DFT results

[PBEsol ΔSCF on r²SCAN+rVV10 geometries] clean β-Si3N4(0001) slab, Pt atom (bonded to 5 C, and to N of the surface) of intact adsorbed Pt(MeCp)Me3, coverage 0.67 × 10¹⁴ cm⁻² (remark: not checked against measurements; the surface is metastable, as it has a lower form; partly dissociated, with a bond stretched by over 18%; at best metastable, as a reacted form is lower; less sure for a transition metal in a compound): core-level Pt 4f7/2 binding-energy shift (relative to Pt bonded to 8 C in gaseous Pt(MeCp)Me3) = 0.55 eV